Simulation summary

When LiCr15O16 in Pmmm is calculated with r²SCAN+U, the largest atomic moment is 2.94 μB, the magnetisation is 0.09 T and the lead of parallel spins over the best other order is -210 meV per magnetic atom.
We ran r²SCAN+U+rVV10 on monoclinic Mn2BaO4 in P21/c and found that its net magnetic moment is 0.00 μB per atom.
When monoclinic PbCaP2Se6 in P21 (gap: HSE06) is calculated with the Bethe-Salpeter equation (on r²SCAN's bands), the binding energy of the lowest singlet exciton by the Bethe-Salpeter equation is 0.217 eV.
We ran DFT (r2SCAN) on monoclinic Cu2Li3SbO6 in C2/m and found that its formation energy is -1.57 eV per atom.
When rhombohedral Sr2SbI in R3m is calculated with r²SCAN+rVV10, the formation energy is -1.52 eV per atom.
When rhombohedral Ni3Mn3As2 in R3m is calculated with DFT (r2SCAN), the density is 7.13 g/cm³, the energy above competing phases is 80 meV/atom, the cohesive energy is 3.98 eV/atom and the states at Fermi level is 0.41 per eV per atom.
When monoclinic Mn4LiAsSe3 in Cm is calculated with DFT (r2SCAN), the largest atomic moment is 4.06 μB, the magnetisation is 0.00 T and the lead of parallel spins over the best other order is -414 meV per magnetic atom.
When orthorhombic AlNa3As2 in Ibam is calculated with vdW-DF3-opt2, the formation energy is -0.54 eV per atom.